{"compound": "HgCuAgSiS4", "space_group": "Pc, No. 7", "method": "r2SCAN+rVV10", "E_f [eV per atom]": -0.46}